DFT results

| Compound | Theory | Computed smallest direct gap [eV] |
|---|---|---|
| antifluorite dimagnesium carbide | DFT-HSE06 | 2.337 |